DFT results

| crystal | symmetry | system | theory | remark | result |
|---|---|---|---|---|---|
| ordered In0.5Al0.5Sb | I-42d | point defect Ce_In, in the growth environment that most promotes this defect | r²SCAN+rVV10 with HSE06 band edges | - | formation energy at the VBM for charge state -1 3.59 eV |
| BaTi5O11 | P21/c | point defect Cl_O, Wyck. 4e, frac. coords 0.3 0.59 0.23, defect's lowest-energy growth limit | r²SCAN with HSE06 band edges | further charges may be stable | formation energy at the VBM for charge state +1 -1.66 eV |
| AuAsO4 | C2/c | point defect Cr_As, chemical potential limit: equilibrium with host decomposition phases | r²SCAN with HSE06 band edges | - | formation energy at the VBM for charge state +1 -0.51 eV; formation energy at the VBM for charge state 0 0.82 eV |
| Rb2ThF6 | P-62m | point defect O_F, 3f site at (0.22, 0, 0), at the chemical potential limit giving the lowest defect formation energy | r²SCAN with HSE06 band edges | - | formation energy at the VBM for charge state +2 -1.17 eV |